First-principles data

r2SCAN+rVV10 predicts that a surface Ir atom (bonded to 9 Ir, and to F of the adsorbate; level with the adsorbate-free surface's top heavy atom; one of 3 alike) beside intact adsorbed MoF6 on clean Ir(111) surface (adsorbed at an areal density of 0.98/nm²) (remark: partly dissociated, with a bond stretched by over 18%) has a length of the shortest iridium–iridium bond of 2.66 Å, a largest bonded Ir–Ir distance of 2.76 Å and an interatomic distance of the Ir-F bond (substrate to adsorbate) of 2.10 Å.